Calculated properties

The band of the bend of SH bonded to Hf (one mode per cell) at the reacting site after the step O-HfI3* + H2S → O-HfI2(SH)* + HI (earlier: HfI4 binds at O-H and loses I as HI) on α-cristobalite SiO2(101) with 4.9 single silanols per nm² (1.6 nm² cell) was studied in r2SCAN+rVV10 (remark: not checked against measurements; the product may have lower forms), where its integrated IR absorption intensity per cell, polarised along the surface normal equals 0.9 km/mol.
Within PBEsol ΔSCF on r2SCAN+rVV10 geometries, a C atom (in C3H9Si; bonded to 3 H and Si; one of 3 alike) of reacted SiMe3(OMe) (split into C3H9Si (on O) and CH3O (on Zr)) on pristine monoclinic ZrO2(-111) (adsorbed at an areal density of 0.75/nm²) (remark: not checked against measurements; other products may be lower) is found to have a shift of the C 1s binding energy relative to C bonded to 3 H and Si in gaseous SiMe3(OMe) of -0.31 eV.
Within HSE06 (partly with r2SCAN force constants) + T-matrix and Boltzmann transport, an interstitial copper atom in C (carbon) (space group Fd-3m, No. 227) (-2 charge state with 1 unpaired e⁻, excluding scattering by free carriers) (remark: the same calculation in r2SCAN missed its lab check on dopants that give free carriers; leaves out scattering by the defect's spin or reorientation; from a small supercell, whose images affect the defect strongly) is found to have a defect density required to reduce the lattice thermal conductivity by 10% at room temperature of 7.8e+17 per cm³ and a defect density required to reduce the lattice thermal conductivity by 50% at room temperature of 1e+19 per cm³.
The nearest metal to an H on metal at an O vacancy holding one H (charge -1; with two electrons trapped on metals) in amorphous In-Ga-Zn oxide (In:Ga:Zn = 3:2:1) was studied in r2SCAN (remark: such values missed their lab check; a learned potential made the glass; most sites may ionize in a larger cell; some sites include a lasting rearrangement of the glass; most sites are probably less stable than at charge +1), where its magnitude of the strongest ⁷¹Ga NMR quadrupolar coupling C_Q among 15 such Ga sites equals 37.8 MHz, its 1σ spread in the absolute ⁷¹Ga quadrupole coupling constant C_Q across 15 sites where the atom is Ga equals 7.5 MHz, its mean ⁷¹Ga quadrupolar coupling strength C_Q (magnitude) over 7 sites bonded to 3 O and 1 H equals 22.7 MHz and its mean ⁷¹Ga quadrupolar coupling strength C_Q (magnitude) over 8 sites bonded to 4 O and 1 H equals 20.6 MHz.
A C atom (in C5H7O2, which has no bond to the surface; bonded to 3 H and C; one of 2 alike) of reacted acetylacetone (enol) (split into C5H7O2 (with no bond to the surface) and H (on N)) on AlN(10-10), with one NH2 on each top Al and one H on each top N (coverage 1.08 per nm²) was studied in HSE06 ΔSCF on r2SCAN+rVV10 geometries (remark: not checked against measurements; other products may be lower), where its ΔBE(C 1s) relative to the C bonded to 3 H and C in gaseous acacH, average of 2 such atoms equals -1.75 eV.
Ta on Hf's site next to interstitial H in HfZrO4 (space group Pc) (polar orthorhombic phase, Hf and Zr in alternate (001) planes, charge -1, C1 symmetry, local vibrational mode: the 2nd highest of 3) was studied in r2SCAN, where its change in harmonic wavenumber upon deuteration at the defect's H site equals -410.5 cm^-1 and its harmonic H/D frequency ratio with the defect's H replaced by D equals 1.395.
ZrO2 (polar orthorhombic, No. 29) doped with Mg and Mo on 6.25% and 6.25% of the cation sites respectively (zero stress, single Zr28Mg2Mo2O64 SQS, lowest-energy unconstrained switching path found, 32 f.u. reversed) was studied in r2SCAN+rVV10 (remark: not checked against measurements; the saddle is unconfirmed), where its transition-state energy for polarization switching, relative to the initial polar state equals 17.7 meV per formula unit.
Within r2SCAN with HSE06 band edges, an arsenic-on-oxygen substitution in tetragonal perovskite barium titanate (site 1b, first coordination shell 2 × Ti, average site–Ti distance 2.05 Å) (remark: the perfect host is probably unstable at 0 K; this method missed its lab check) is found to have a highest stable defect charge state of 7 e.
Within r2SCAN, interstitial O near the Al2O3/GaN(0001) interface (5.4 Å into the GaN from interface 2, the N face, (000-1), of GaN against Al2O3, bonded to 4 Ga at charge +2, bonded to 2 Ga + 1 N at charge 0, Fermi level at the VBM of GaN, against O2 molecules) (remark: one site in one model; includes a wider rearrangement of the stack; the defect moves or rebonds away from this site; not checked against measurements) is found to have an E_form(q = +2) of -0.29 eV and an E_form(q = +1) of 0.58 eV.
A calcium-on-gallium substitution paired with a gallium monovacancy in β-gallium oxide (space group C2/m, No. 12) (charge -1, spin 1/2, on the Ga site with 4 O at a mean 1.84 Å and the Ga site with 6 O at a mean 2.00 Å, about C1 symmetry, nucleus: O with 1 O at 1.30 Å, 1 Ga at 2.18 Å and 1 Ca at 2.37 Å, with the most spin) was studied in r2SCAN on HSE06 geometries (remark: in a test radical the isotropic part was over 25% off the all-electron value), where its ¹⁷O Fermi contact term equals -68.3 MHz and its ¹⁷O anisotropic HFCC A_aniso (A∥ = A_iso + 2A_aniso) equals -82.9 MHz.
Interstitial P in monoclinic HfO2 (space group P21/c) (charge +3, no free-carrier scattering, 1e20 defects/cm³, axes a < b < c) was studied in r2SCAN + T-matrix and Boltzmann transport (remark: this method missed its lab check on dopants that give free carriers; the defect's scattering is probably a little low; the host's anharmonic force constants fit less well than usual), where its lattice thermal conductivity κ_lat in the [100] direction at room temperature equals 9.92 W/m·K, its κ_ph (∥ b, T = 300 K) equals 10.7 W/m·K and its lattice thermal conductivity perpendicular to the ab plane at room temperature equals 8.52 W/m·K.
Within r2SCAN-D4//ωB97X-D3(BJ), the insertion channel of the gas-phase GeH2 + GeCl4 reaction leading to GeH2ClGeCl3 (remark: the same calculation in ωB97M-V missed its lab check on activation energies) is found to have an enthalpy barrier at 298 K with respect to the free reactants on the singlet potential energy surface of -23.2 kJ/mol.
An ordered monolayer of the phosphonic acid C18H39O3P (R-PO(OH)2 → RPO3H* + ½ H2, R = octadecyl) on bare (100) surface of ZrN (3.82 molecules/nm², 2 per cell) was studied in r2SCAN+rVV10 on rev-vdW-DF2 geometries (remark: this kind of calculation missed its lab check; such changes were mostly too negative), where its ΔΦ equals 0.37 eV.
the first transition state in the aqueous cleavage of the Si-H bond of Si(SiH3)3-H (a cluster model of silicon) by HF2⁻ (no further explicit waters, etchant at 1 mol/L, associative path; at this point: Si-F forms) was studied in B3LYP-D4/C-PCM, where its interatomic distance r(Si-H) for the bond to the departing group equals 1.502 Å, its imaginary frequency magnitude equals 344 cm^-1, its silicon–fluorine separation along the forming bond equals 1.783 Å and its angle between the forming bond and the leaving-group bond equals 90 degrees.
Within ωB97M-V/SMD//B3LYP-D4, Si–H bond scission by NH2O⁻(aq) in the SiGe model cluster SiH(GeH3)2–H (associative pathway, 3 additional explicit waters, etchant concentration 1 mol/L) (remark: this method missed its lab check) is found to have an E_el(reactant complex) − E_el(separated reactants) of -29.9 kJ/mol, an electronic energy change on forming the intermediate adduct from the isolated reactants of -52.0 kJ/mol, an electronic energy of the second transition state relative to the separated reactants (Si-H breaks and 2 H transfers) of 24.2 kJ/mol and a ΔE_el(separated reactants → product complex) of -94.9 kJ/mol.
An interstitial vanadium atom in Ni2Si (dinickel silicide) (space group Pnma, No. 62) was studied in r2SCAN (remark: not checked against measurements; it pushes an atom of Ni off its site), where its heat of solution of V from bulk vanadium equals 3.35 eV.
diffusion of the pair of substitutional B and a vacancy on Si sites along the coincidence interface of tetragonal MoSi2(110) with Ta-terminated WC-type TaN(0001) (near-coincidence 4:9 cell, rotated through 0.1°, TaN layer under 2.8% and 2.5% in-plane strain) was studied in RPBE (remark: the same calculation in r2SCAN missed its lab check; an idealized interface), where its segregation energy relative to the same defect in bulk MoSi2 (negative = favourable) equals -2.35 eV.
the reaction Cu(hfac)(cod)* → Cu(cyclo[CCH2CH2CHCHCH2CH2CH])(hfac)* + H* on Al-terminated θ-CuAl2(001) precovered with 21.9 Cu per nm² (1.83 nm² cell, cod: 1,5-cyclooctadiene, hfac: hexafluoroacetylacetonate) was studied in rev-vdW-DF2 (remark: the surface itself rearranges; counts from the reactant's rearranged layer; the layer is metastable), where its TS C···H distance (bond cleavage) equals 1.74 Å, its rigid-slab imaginary frequency at the first-order saddle point, given as a positive number equals 928 cm^-1, its net QTAIM charge on the adsorbate in the transition state equals -0.69 e and its ZPE correction to E_a,fwd equals -0.18 eV.
One impact of a neutral 5 eV O atom on bare TiN(100) (incident along the normal, on a line that passes 1.08 Å from N at the top and 1.12 Å from Ti 0.2 Å below the top, slab at 0 K) was studied in PBEsol on r2SCAN geometries (remark: not checked against measurements; one trajectory, not a mean), where its energy of the relaxed slab containing the O, plus the ejecta at rest, minus that of the untouched slab and the free projectile equals -6.10 eV.
Within ωB97M(2) with measured sublimation enthalpies and rev-vdW-DF2's formation energy of the solid, the reaction Ti(CH3)2Cp2(g) + 1/2 Si2H6(g) → TiSi(s) + 16/7 CpH(g) + 3/2 H2(g) + 4/7 CH4(g) (remark: the same calculation in ωB97M-V missed its lab check) is found to have an enthalpy of reaction at 298 K of 0.35 eV.
A zirconium-on-aluminum substitution paired with an interstitial hydrogen atom in corundum (alumina) (charge +1, spin 1/2, about C1 symmetry, nucleus: Al with 6 O at 1.88 to 1.94 Å and 1 H at 1.95 Å, 1.95 Å from the atom with the most spin) was studied in HSE06 (remark: this charge is never the stable one; the isotropic part lacks core polarization), where its isotropic hyperfine parameter a for ²⁷Al equals -14.2 MHz and its b(²⁷Al) = (A_∥ − A_iso)/2 equals 0.71 MHz.
An O atom (bonded to 1 Ga and 2 Zn; 3.98 Å from the defect) at interstitial H (charge -1; as a hydroxyl; nearest metals In at 2.5 Å, Zn at 2.7 Å, Zn at 2.7 Å, In at 3.6 Å and Ga at 3.6 Å) in InGaZnO4 in a low-density amorphous state at 4.75 g/cm³ was studied in LAK on r2SCAN geometries (remark: such values missed their lab check; a learned potential made the glass; metals trap two of the electrons, and in HSE06 such forms are almost never as stable as charge +1), where its electric quadrupole coupling constant C_Q of the O-17 nucleus equals 4.11 MHz.
Within rev-vdW-DF2, BH2 adsorbed on Rh(211) with an Cl precoverage of 5.6 nm⁻² (slab cell with a surface area of 1.07 nm²) is found to have a shortest interfacial B–Rh bond, adsorbate B to surface Rh of 2.02 Å, a shortest interfacial H–Rh bond, adsorbate H to surface Rh of 1.72 Å and a longest B-H bond length in the adsorbate of 1.45 Å.
Within PBE0-D3(BJ)//ωB97X-D3(BJ), the vapor-phase conversion of Ir(CH2CHCH2)(CO)3 into IrH(CH2CHCH2)(CH3)(CO)3 via CH4 oxidative addition (remark: the same calculation in ωB97M-V missed its lab check on transition metals' reaction enthalpies) is found to have a H(products) − H(reactants) at 298 K of 74.2 kJ/mol.
a parallel bilayer of WSi2N4 in AbBcBbA BcCaCcB stacking (under a vertical pressure of 2 GPa, sites lettered from the bottom, anions in capitals) was studied in HSE06 on r2SCAN+rVV10 geometries (remark: not checked against measurements), where its theoretical electronic band gap equals 2.50 eV.
the reaction Ru(CH2CHCH2)2(cod)* → Ru(cyclo[CCH2CH2CHCHCH2CH2CH])(CH2CHCH2)2* + H* on Ru(0001) precovered with 7.5 CO per nm² (1.59 nm² cell, cod: 1,5-cyclooctadiene) was studied in rev-vdW-DF2 (remark: this method missed its lab check on clean surfaces' barriers; the barrier may be too high, as the path starts above the reactants' lowest state; any barrier to entering the layer is left out), where its energy of the activated complex relative to the reactant in the gas phase equals -0.16 eV.
Within r2SCAN+rVV10, the band of the scissor of SiH2 bonded to C and Si (one mode per cell) at the reacting site after the step SiH3CH3(g) → SiH2CH3* + H* (at an adatom and the nearest rest atom (bare Si and bare Si)) on clean Si(111)-2×2 with adatoms (1.5 nm² cell) (remark: not checked against measurements; the product may have lower forms) is found to have an integrated IR absorption intensity per cell, polarised along the surface normal of 2.1 km/mol.
Within B3LYP-D4/C-PCM with no outer waters, [GeOF2]²⁻(aq) (three-coordinate pyramidal, singlet) is found to have a zero-point vibrational energy of 12.4 kJ/mol and a number of atoms coordinated to Ge of 3.
Within r2SCAN+rVV10, atomic C on a single PtSe2 sheet (1T polytype, isolated adatom) (remark: not checked against measurements; the adatom is metastable, as it's lower once it enters or rearranges the surface) is found to have an adatom adsorption energy E_ads (gas-phase atom as zero, negative if bound) of -3.262 eV.
the dissociation of adsorbed Al(CH3)3 into adsorbed Al(CH3)2 and CH3 on the Al/Co-terminated CoAl(110) surface bearing 3.3 PF3 per nm² (slab cell with a surface area of 0.91 nm²) was studied in harmonic transition-state theory on RPBE//rev-vdW-DF2 (remark: no saddle, as the path falls straight to the products; DFT didn't follow the whole path), where its log10 of the reactive uptake coefficient at 300 °C, excluding site blocking by the layer equals -16.5.
H abstraction from HCHO* forming HCO* and H* on Mo(110) functionalized with 2.3 acac per nm² (1.75 nm² cell, acac: acetylacetonate) was studied in RPBE//rev-vdW-DF2 (remark: the layer has a lower arrangement that the search missed; any barrier to entering the layer is left out), where its energy of the activated complex relative to the reactant in the gas phase equals -0.68 eV.
Within r2SCAN-D4//ωB97X-D3(BJ), the isolated-molecule (gas-phase) reaction Al(CH3CH(CH3)O)(CH3O)(CH3) + CH3OH → Al(CH3CH(CH3)O)(CH3O)2 + CH4 (remark: the same calculation in ωB97M-V missed its lab check on activation energies) is found to have an enthalpy barrier at 298 K with respect to the free reactants on the singlet potential energy surface of -31.2 kJ/mol.